ordered GeS₀.₅Te₀.₅(110) slab (P2₁/m), film 16.4 angstroms in thickness | hybrid DFT (HSE06) | electron affinity χ 4.09 eV